Calculated properties

compound	case	functional	remark	transition-state energy relative to the separated reactants [eV]
amorphous SiO2 surface bearing 4.1 OH groups per nm²	reaction OH* + toluidine → C7H8N* + H2O (toluidine = p-toluidine), 1.45 nm² surface unit cell	ωB97M-V//r²SCAN+rVV10 with a CCSD(T) cluster correction	r2SCAN+rVV10 missed its lab check on barriers; one patch of a glass that a learned potential made; the slab has a lower form	0.70